[LDA on r2SCAN geometries] Ga1 P1 (space group F-43m, #216), CTB on (111), rotation twin, 3% tensile strain normal to the plane, including the work done against that constant stress (remark: not checked against measurements): planar fault energy = 11.2 mJ/m²
[r2SCAN+rVV10 on rescaled r2SCAN geometries] N1 Ti1 (space group Fm-3m, #225), V_Ti–H complex, H at a site neighboring 1 N (remark: not checked against measurements): interstitial H–vacancy binding energy without zero-point correction (positive = attractive) = 1.86 eV, trapping energy of interstitial hydrogen at the vacancy (positive if trapping is favourable, including r2SCAN zero-point energy) = 1.82 eV
[r2SCAN meta-GGA] Mo (space group Im-3m, #229), isolated 3 nm thick (111) slab, 33 monolayers, 300 K, transport along [10-1] (remark: not checked against measurements): Sharvin conductance per unit width with E_F shifted by -0.2 eV = 20.8 G₀/nm, Sharvin conductance per unit width with E_F shifted by -0.1 eV = 19.3 G₀/nm, Sharvin conductance per unit width with E_F shifted by +0.1 eV = 19.9 G₀/nm, Sharvin conductance per unit width with E_F shifted by +0.2 eV = 20.9 G₀/nm
[RPBE//rev-vdW-DF2] an adlayer of atomic B on Ni(111), 0.85 nm² cell (remark: not checked against measurements): average formation energy per adsorbate at a coverage of 1.2 nm⁻², relative to gas-phase BH3 and H2 = -0.75 eV, average formation energy per adsorbate at a coverage of 23.6 nm⁻², relative to gas-phase BH3 and H2 = -0.83 eV
[rev-vdW-DF2] Au adatom on freestanding monolayer 2H-MoS2 under 4% biaxial tensile strain (remark: such values missed their lab check): donor level (+/0) above E_v = 0.19 eV, donor level (+/0) below E_c = 0.72 eV, (+1/0) transition level referenced to vacuum = -5.75 eV
[detailed balance with unit sticking on r2SCAN+rVV10//rev-vdW-DF2] AlBr3 on Al-terminated Al3Ti(110) (remark: the same calculation in rev-vdW-DF2 missed its lab check on binding energies): log10 k_des (s⁻¹) at 200 °C = -6.6, log10 k_des (s⁻¹) at 300 °C = -2.6, log10 k_des (s⁻¹) at 400 °C = 0.2
[HSE06 ΔSCF on r2SCAN geometries] amorphous multicomponent oxide with In, Ga and Zn cations in a mole ratio of 1:1:2, In atom (neighbours O at 2.05, 2.09, 2.11, 2.14 and 2.20 Å; nearest metal Zn at 2.95 Å), sample 5, generated by quenching, no defect introduced (remark: not checked against measurements; a learned potential made the glass): core-electron binding energy shift ΔCEBE of In 3d from the In mean in the defect-free film = -0.01 eV
[HSE06 hybrid DFT] ordered Hf0.5Zr0.5O2 (space group P-1, #2), Cu_Hf center, ordered structure, atoms exchanged with the bulk elements (remark: a hybrid suits this metal reservoir poorly; not checked against measurements): formation energy at the VBM for charge state -3 = 19.20 eV